Simulation summary

hydroxylated α-cristobalite SiO$_2$(101) (single silanols, 4.9 OH/nm²), band of the Si-O stretch of O bonded to Hf and Si (one mode per cell) at the reacting site after the step Hf-O-H* + GaMe3 → Hf-O-GaMe2* + CH4 (earlier: HfCl4 binds at O-H and loses Cl as HCl, then H2O replaces the grafted group's Cl with OH, releasing HCl (three times)), cell area 1.6 nm² | r²SCAN+rVV10 (remark: such values missed their lab check in r2SCAN+rVV10; the product may have lower forms) | ω$_{harm}$: 1036 1/cm | harmonic frequency ω of the deuterated analog (D for H): 1035 1/cm